Computed values

- α-cristobalite SiO2(101) with 4.9 single silanols per nm², C atom (in a molecule with no bond to the surface; bonded to 3 H and C; one of 4 alike) of intact adsorbed Pd(acac)2, coverage 0.61 per nm²: r²SCAN on r²SCAN+rVV10 geometries Bader charge of C (ground state) -0.04 e, Bader charge of C (with the core hole, counting its charge) -1.13 e, adsorbate's gain of Bader electrons with the core hole (which overstates the charge transfer) 0.05, range of the initial-state C 1s shifts over the like atoms (highest less lowest) 0.09 eV
- amorphous In-Zn oxide (In:Zn = 1:5), Zn atom (bonded to 5 O; 3.72 Å from the defect) at interstitial H (charge -1; as H on metal; nearest metals Zn at 1.6 Å, Zn at 1.8 Å, Zn at 2.2 Å, Zn at 3.3 Å and Zn at 3.3 Å): r2SCAN (remark: such values missed their lab check; a learned potential made the glass; usually not the lowest form at this charge; includes a lasting rearrangement of the glass) quadrupole coupling C_Q of ⁶⁷Zn 9.9 MHz, field-gradient asymmetry η 0.50
- amorphous phase of LaAlO3, reaction Al-O + CH3OH → Al-OCH3 + H-O of one molecule with one Al-O bond, lowest identified by screening such bonds: PBE0-D3(BJ) on r²SCAN+rVV10 geometries (remark: the same calculation in r2SCAN+rVV10 missed its lab check on reaction energies; a learned potential made the glass; the search is unsure in glasses with a metal; the attacked bond doesn't fully break) reaction energy (from the free gas and the empty glass, negative if favourable) -0.61 eV
- HfO2 (space group Pca21), C on O's site next to Zr on Hf's site, charge -1, spin 1/2, on the O site with 4 Hf at a mean 2.18 Å, about C1 symmetry, nucleus: O with 4 Hf at 2.12 to 2.27 Å, 2.53 Å from the atom with the most spin: r²SCAN on HSE06 geometries (remark: this charge is never the stable one; the electron may be partly the host's own) quadrupole coupling eQVzz/h of ¹⁷O -1.15 MHz, net spin on the atom (in its Voronoi cell) 0.066 electrons
- gas-phase protolysis Ni(CH2CHCH2)Cp + CH3CH(CH3)OH → Ni(CH3CH(CH3)O)Cp + CH3CHCH2: transition-state theory with Eckart tunneling on ωB97M-V//ωB97X-D3(BJ) (remark: this method missed its lab check on rates; needs a change of spin, so may be far slower; another path, which needs no crossing of spins, may set the rate) log10 of the reaction probability per collision (100 °C, triplet path, high-pressure limit) -12.8, log10 of the reaction probability per collision (200 °C, triplet path, high-pressure limit) -11.3, log10 of the reaction probability per collision (300 °C, triplet path, high-pressure limit) -10.3, log10 of the reaction probability per collision (400 °C, triplet path, high-pressure limit) -9.6
- initially clean Al(111) with 7.3 F atoms added per nm², recoil ejection of AlF from the surface, 0.83 nm² cell, 0 K, one simulation of a 9.413 eV kick along the outward normal to the whole AlF unit, which is anchored by 3 Al-F bonds and whose Al sits 1.58 Å below the top atom: r²SCAN molecular dynamics rise of the AlF (at 129.48 fs) 3.51 Å
- dicobalt hexacarbonyl tert-butylacetylene (CCTBA) on bare rhodium (111), adsorbed without dissociation, 1.01/nm²: r²SCAN+rVV10 (remark: partly dissociated, with a bond stretched by over 18%; at best metastable, as a reacted form is lower in r2SCAN+rVV10) net Bader charge on the adsorbate -0.75 e, work function change on adsorption 0.15 eV
- the reactant complex of the gas-phase ligand exchange Sn(C2H5)Cl3 + Zn(C2H5)2 → Sn(C2H5)2Cl2 + Zn(C2H5)Cl, singlet: PW6B95-D3(BJ)//ωB97X-D3(BJ) (remark: not checked against measurements) enthalpy at 298 K relative to the separated reactants -29.0 kJ/mol
- IrO2 (space group #136), vacancy-mediated migration of antimony, Ir-substitutional, in a pair with V_Ir, rich limits at Δμi = 0 or zero vacancy formation energy, whichever is reached first, without other compounds: PBEsol on r²SCAN geometries (remark: the same calculation in r2SCAN missed its lab check; a structure wasn't relaxed in its final electronic state; diffusion in real samples may be far faster) activation energy of diffusion with equilibrium vacancies (Ir-rich) 7.52 eV, activation energy of diffusion with equilibrium vacancies (O-rich) 4.87 eV
- β-Si3N4(0001) surface terminated with 6.0 NH2 and 6.0 NH per nm², band of the scissor of NH2 bonded to Hf and Si (3 modes per cell) at the reacting site before the step N-HfCl3* + N2H4 → N-HfCl2(NHNH2)* + HCl (earlier: HfCl4 binds at N-H and loses Cl as HCl), 1.5 nm² surface cell: PBEsol (remark: such values missed their lab check in r2SCAN+rVV10) harmonic wavenumber (intensity-weighted mean) 1494 cm-1
- Ru(0001), with a full layer of H in fcc hollows, N atom (bonded to 2 C and Si) of intact adsorbed SiH3(NMe2), coverage 0.99 per nm²: r²SCAN ΔSCF on r²SCAN+rVV10 geometries (remark: its lab check passed, but had no case like this) core-level N 1s binding energy (from the Fermi level, calibrated to one measured line) 398.52 eV
- monoclinic Ga2O3, S_O-Zn_Ga, q = +3, sites: Ga (6 O at 1.94–2.08 Å) and O (4 Ga at 1.87–2.07 Å): r2SCAN (remark: such values missed their lab check) initial-state O 1s binding-energy shift from the perfect crystal (one atom 3.7 Å from the defect's centre) 0.86 eV, initial-state O 1s binding-energy shift from the perfect crystal (one atom 4.0 Å from the defect's centre) 1.03 eV
- zinc-blende GaP (space group #216), Sc_Ga, minimum-energy configuration at every charge state: HSE06 (remark: not checked against measurements) isotropic principal value of the elastic dipole (positive if it expands the crystal) (charge 0) 6.3 eV
- gaseous SnMe3(NC4H8), name: trimethyl(pyrrolidino)tin: G0W0@ωB97X-D3(BJ)//ωB97X-D3(BJ) (remark: not checked against measurements) binding energy of occupied level 8 (counted from the highest, with levels of like energy grouped) 14.0 eV, binding energy of occupied level 9 (counted from the highest, with levels of like energy grouped) 14.4 eV, binding energy of occupied level 10 (counted from the highest, with levels of like energy grouped) 14.6 eV, binding energy of occupied level 11 (counted from the highest, with levels of like energy grouped) 16.3 eV, binding energy of occupied level 12 (counted from the highest, with levels of like energy grouped) 18.8 eV, binding energy of occupied level 13 (counted from the highest, with levels of like energy grouped) 18.9 eV
- amorphous ternary oxide containing indium and zinc in a mole ratio of 5 to 1, O atom (bonded to 4 In; 2.81 Å from the defect) at interstitial H (charge +1; as a hydroxyl; nearest metals Zn at 2.5 Å, Zn at 2.5 Å, In at 2.7 Å, In at 2.7 Å and In at 2.8 Å): LAK on r²SCAN geometries (remark: such values missed their lab check; a learned potential made the glass) quadrupole coupling C_Q of ¹⁷O 2.90 MHz
- one excess In atom in hydrogenated a-SiCN at 21 at.% H, total charge +2, EF halfway between the band edges, sample mean over cells with the metal at each cell's lowest-energy site: DD-PBE0 on r²SCAN geometries (remark: not checked against measurements; the glass is a bond-switching model; the guest binds to a flaw of the glass in some cells; the glass settled further in some cells; charge or spin leaves the guest in some cells) solution energy (against a free In atom) 0.93 eV
- a shorted capacitor of wurtzite Al0.86Sc0.14N (0001) between V-ended VN(111) electrodes, 8 cation planes thick, ordered alloy with zigzag chains of the rarer cation, rock-salt VN strained to fit the film, abrupt single-domain model: PBEsol on r²SCAN+rVV10 geometries (remark: not checked against measurements) out-of-plane electric field in the film (negative if it opposes the polarization) 4.8 MV/cm
- polar o-phase (Pca21) HfO2 (111) layer between two grounded Cr (111) contacts, t = 6 cation planes, Cr (bcc) strained to film, abrupt, single-domain, P relative to Fm-3m fluorite: r²SCAN+rVV10 (remark: the same calculation in HSE06 missed its lab check; the electrode is strained by up to 5.6%; sensitive to spin) electron barrier (interface that the polarization points away from) 1.38 eV, electron barrier (interface that the polarization points toward) 1.84 eV, hole barrier (interface that the polarization points away from) 3.62 eV, hole barrier (interface that the polarization points toward) 3.16 eV
- sapphire (Al2O3), La_Al-V_O, spin state with total moment 1 μB for defect charge +1 and 0 μB for defect charge 0: DD-r²SCAN mass-weighted displacement ΔQ between the charge states (+1/0) 1.98 amu^½ Å, largest displacement of an atom between the charge states (+1/0) 0.18 Å
- SiH3SiH2 adsorbed on Ir(211) with an F precoverage of 12.8 nm⁻², supercell area of 1.09 nm²: rev-vdW-DF2 (remark: the layer rearranges into a higher form than its reference, and a lower one may exist; an adsorbate has partly split; an adsorbed state may be short-lived) shortest bond from adsorbate Si to surface Ir 2.33 Å, shortest bond from adsorbate H to surface Ir 1.64 Å, longest Si-H bond length within the adsorbate 1.90 Å, Si-Si bond length within the adsorbate 2.71 Å
- amorphous ternary oxide containing indium and gallium in a mole ratio of 3 to 1, In atom (bonded to 4 O; to 5 O without the defect; 4.00 Å from the defect) at interstitial H (charge -1; as a hydroxyl; nearest metals In at 2.6 Å, In at 2.6 Å, In at 2.9 Å, In at 3.2 Å and In at 3.5 Å): HSE06 on r²SCAN geometries (remark: such values missed their lab check, which had only other elements; a learned potential made the glass; metals trap two of the electrons, and in HSE06 such forms are almost never as stable as charge +1; the sign means little, as η is near 1) quadrupole coupling C_Q of ¹¹⁵In 299 MHz
- 4H-SiC (space group P63mc), Be on Si's site next to Ti on Si's site, 4H polytype, charge -1, spin 1/2, on the hexagonal site of Si and the quasi-cubic site of Si, about C1 symmetry, nucleus: Si with 4 C at 1.86 to 1.90 Å, 1.86 Å from the atom with the most spin, the highest in isotropic coupling's size of 3 such: HSE06 (remark: the isotropic part lacks core polarization) principal ²⁹Si hyperfine value (smallest in size) 25.7 MHz, principal ²⁹Si hyperfine value (middle in size) 27.5 MHz, principal ²⁹Si hyperfine value (largest in size) 29.2 MHz
- wurtzite GaN (space group P63mc), Al on Ga's site next to interstitial N, charge +3, C3v symmetry, atom: the defect's Al, with 5 N and 3 Ga as neighbours: r2SCAN on-site force constant (stiffest axis, with all other atoms held) 24.5 eV/Å², on-site force constant (middle axis, with all other atoms held) 24.5 eV/Å², on-site force constant (softest axis, with all other atoms held) 14.5 eV/Å²
- amorphous ternary oxide containing indium and gallium in a mole ratio of 2 to 1, defect-free: r²SCAN ΔSCF (remark: such values missed their lab check; a learned potential made the glass) change in the mean binding-energy difference O 1s less In 3d (relative to crystalline In2O3, highest of 8 quenched samples) 0.07 eV, scatter (1σ) of the change in the mean binding-energy difference O 1s less In 3d (over 8 quenched samples) 0.06 eV